An interstitial Mg atom (Mg(i)) in luzonite Ga3AlAs4 (an ordered alloy, in the growth that favours it most, with chemical potentials relative to the elements of -0.72 eV for Mg) was studied in r2SCAN with HSE06 band edges (remark: a lower state may be missing; not checked against measurements), where its formation energy with Fermi level at valence band top (charge +2) equals 0.33 eV and its formation energy with Fermi level in mid gap equals 2.00 eV. Within r2SCAN+rVV10 with HSE06 band edges, interstitial Co in rhombohedral Bi2Se3 (R-3m) (in the growth that favours it most, with chemical potentials relative to the elements of 0 eV for Co) (remark: a lower state may be missing; not checked against measurements) is found to have a formation energy with Fermi level at valence band top (charge +3) of -0.02 eV, a formation energy with Fermi level at valence band top (charge +2) of -0.44 eV, a formation energy with Fermi level at valence band top (charge +1) of 0.15 eV and a formation energy with Fermi level in mid gap of 0.37 eV. Within HSE06, interstitial Cl in ZrSiO4 (I41/amd) (with the pure elements as reservoirs) (remark: a lower state may be missing; not checked against measurements) is found to have a formation energy with Fermi level at valence band top (charge -2) of 14.81 eV. Within r2SCAN with HSE06 band edges, an interstitial Ar atom (Ar(i)) in B20 ruthenium monosilicide (in the growth that favours it most, with chemical potentials relative to the elements of 0 eV for Ar) (remark: an unsure finite-size correction; a lower state may be missing; not checked against measurements) is found to have a formation energy with Fermi level at valence band top (charge +2) of 11.86 eV, a formation energy with Fermi level at valence band top (charge +1) of 12.28 eV, a formation energy with Fermi level at valence band top (charge 0) of 12.87 eV and a formation energy with Fermi level in mid gap of 12.60 eV. Within r2SCAN with HSE06 band edges, a Pd-on-Ti substitution (PdTi) in tetragonal perovskite barium titanate (in the growth that favours it most, with chemical potentials relative to the elements of -0.08 eV for Pd and -8.63 eV for Ti) (remark: the perfect host is probably unstable at 0 K; a lower state may be missing; not checked against measurements) is found to have a formation energy with Fermi level at valence band top (charge -3) of 7.45 eV. Within r2SCAN with HSE06 band edges, K on Ca's site in CaF2 (Fm-3m) (in the growth that favours it most, with chemical potentials relative to the elements of -4.77 eV for K and -10.54 eV for Ca) (remark: not checked against measurements) is found to have a formation energy with Fermi level at valence band top (charge -1) of 3.28 eV and a formation energy with Fermi level in mid gap of -1.44 eV. Within r2SCAN+rVV10 with HSE06 band edges + a hydrogenic model with r2SCAN's band mass, a Sr-on-Sb substitution (SrSb) in α-antimony telluride (in the growth that favours it most, with chemical potentials relative to the elements of -4.04 eV for Sr and -0.33 eV for Sb) (remark: an unsure finite-size correction; not checked against measurements) is found to have a formation energy with Fermi level at valence band top (charge 0) of 0.63 eV. Within r2SCAN+rVV10 with HSE06 band edges, a Cl-on-Te substitution (ClTe) in Mg3CdTe4 (P-43m, #215) (an ordered alloy, in the growth that favours it most, with chemical potentials relative to the elements of -2.83 eV for Cl and -1.03 eV for Te) (remark: not checked against measurements) is found to have a formation energy with Fermi level at valence band top (charge +1) of -0.46 eV and a formation energy with Fermi level at valence band top (charge -1) of 4.16 eV. A H-on-F substitution (HF) in beta-yttrium fluoride (on the 8d site with 3 Y + 8 F neighbours at a mean 2.55 Å, in the growth that favours it most, with chemical potentials relative to the elements of -0.71 eV for H and -5.66 eV for F) was studied in r2SCAN with HSE06 band edges (remark: not checked against measurements), where its formation energy with Fermi level at valence band top (charge +2) equals -9.20 eV, its formation energy with Fermi level at valence band top (charge 0) equals 0.32 eV, its formation energy with Fermi level at valence band top (charge -1) equals 9.73 eV, its formation energy with Fermi level at valence band top (charge -2) equals 19.17 eV and its formation energy with Fermi level in mid gap equals 0.32 eV. Within r2SCAN with HSE06 band edges, an interstitial Ti atom (Ti(i)) in magnesium aluminate spinel (Fd-3m, #227) (in the growth that favours it most, with chemical potentials relative to the elements of -0.44 eV for Ti) (remark: a lower state may be missing; an unsure finite-size correction; not checked against measurements) is found to have a formation energy with Fermi level at valence band top (charge +4) of -10.63 eV, a formation energy with Fermi level at valence band top (charge +3) of -7.96 eV and a formation energy with Fermi level in mid gap of 2.81 eV. A K-on-Si substitution (KSi) in β-silicon nitride (P63/m, #176) (with the pure elements as reservoirs) was studied in HSE06 (remark: not checked against measurements), where its formation energy with Fermi level at valence band top (charge -3) equals 16.34 eV. An interstitial Pd atom (Pd(i)) in cubic aluminum antimonide (in the growth that favours it most, with chemical potentials relative to the elements of -1.36 eV for Pd) was studied in r2SCAN+rVV10 with HSE06 band edges (remark: a lower state may be missing; not checked against measurements), where its formation energy with Fermi level at valence band top (charge 0) equals 1.60 eV, its formation energy with Fermi level at valence band top (charge -1) equals 3.42 eV, its formation energy with Fermi level at valence band top (charge -2) equals 5.22 eV and its formation energy with Fermi level in mid gap equals 1.60 eV. A Se-on-O substitution (SeO) in HZO (Cmmm, #65) (on the 4j site with 2 Hf + 1 Zr neighbours at a mean 2.10 Å, in the growth that favours it most, with chemical potentials relative to the elements of -0.21 eV for Se and -3.46 eV for O) was studied in r2SCAN with HSE06 band edges (remark: the host itself is unstable; the chemical potentials are unsure; not checked against measurements), where its formation energy with Fermi level at valence band top (charge +4) equals -5.31 eV, its formation energy with Fermi level at valence band top (charge +3) equals -2.31 eV, its formation energy with Fermi level at valence band top (charge +2) equals -0.66 eV, its formation energy with Fermi level at valence band top (charge +1) equals 1.10 eV, its formation energy with Fermi level at valence band top (charge 0) equals 2.77 eV and its formation energy with Fermi level in mid gap equals 2.77 eV. Ir on Al's site in GaAl3P4 (P-43m) (an ordered alloy, in the growth that favours it most, with chemical potentials relative to the elements of -1.21 eV for Ir and -0.86 eV for Al) was studied in r2SCAN with HSE06 band edges (remark: not checked against measurements), where its formation energy with Fermi level at valence band top (charge +2) equals 1.55 eV, its formation energy with Fermi level at valence band top (charge +1) equals 1.98 eV, its formation energy with Fermi level at valence band top (charge 0) equals 3.00 eV, its formation energy with Fermi level at valence band top (charge -1) equals 4.56 eV, its formation energy with Fermi level at valence band top (charge -2) equals 6.84 eV and its formation energy with Fermi level in mid gap equals 3.00 eV. Ag on Hf's site in 1T-HfS2 (P-3m1) (in the growth that favours it most, with chemical potentials relative to the elements of -0.09 eV for Ag and -5.1 eV for Hf) was studied in r2SCAN+rVV10 with HSE06 band edges (remark: a lower state may be missing; not checked against measurements), where its formation energy with Fermi level at valence band top (charge -2) equals 3.69 eV and its formation energy with Fermi level at valence band top (charge -3) equals 5.07 eV. Within r2SCAN+rVV10 with HSE06 band edges, a Nb-on-Bi substitution (NbBi) in BiSbTe3 (P2/m, #10) (an ordered alloy, in the growth that favours it most, with chemical potentials relative to the elements of -1.31 eV for Nb and -0.41 eV for Bi) (remark: an unsure finite-size correction; not checked against measurements) is found to have a formation energy with Fermi level at valence band top (charge +2) of 0.55 eV, a formation energy with Fermi level at valence band top (charge +1) of 0.75 eV, a formation energy with Fermi level at valence band top (charge 0) of 1.08 eV, a formation energy with Fermi level at valence band top (charge -1) of 1.58 eV and a formation energy with Fermi level in mid gap of 1.05 eV.